First-principles data

r2SCAN gives orthorhombic Lu2Br5Cl in Pnc2 a bulk modulus K of 14 GPa.
r2SCAN gives cubic LiNi2As in Fm-3m a cell volume per atom of 11.2 A^3/atom.
r2SCAN gives cubic Ni12Cu8Al3B6 in Fm-3m a mass per unit volume of 7.75 g/cm^3, an energy relative to competing phases of 87 meV atom⁻¹, a cohesive energy E_c of 4.86 eV per atom and an electronic density of states at the Fermi level N(E_F) of 0.43 per eV per atom.
r2SCAN+U gives monoclinic Mg2Zn3Ti5O15 in Cc a magnetic moment per atom of 0.00 μ_B/atom.
r2SCAN predicts that the (110) surface plane of tetragonal Zn2AuAlTe4 in I-42m has a surface energy of 0.29 J/m^2.
r2SCAN+U predicts that monoclinic Tl2PbVO4 in P21/m (remark: the magnetic order is undecided) has a magnetic moment per atom of 0.12 μ_B/atom.
HSE06 gives tetragonal Al2GeS in I-42d a calculated smallest direct gap of 2.13 eV, a mass per unit volume of 3.00 g/cm^3 and an energy relative to competing phases of 47 meV atom⁻¹.
r2SCAN predicts that cubic Li10ZnP4 in P-43m has a bulk modulus K of 47 GPa.
HSE06 predicts that hexagonal HfAs2O7 in P63/m has a calculated smallest direct gap of 6.24 eV, a mass per unit volume of 4.21 g/cm^3 and an energy relative to competing phases of 23 meV atom⁻¹.
r2SCAN predicts that Gd2SbO2 in Cmce has a largest local moment of 6.84 μ_B, a μ_0M of 0.00 T and an energy gain of the FM state over the most stable alternative spin configuration of -7 meV per magnetic atom.
r2SCAN predicts that tetragonal ZnGa3Al4 in P4/mmm has a bulk modulus K of 78 GPa.
r2SCAN+rVV10 predicts that the (112) surface of Ti3GeO8 in P-4m2 has a surface energy of 1.19 J/m^2.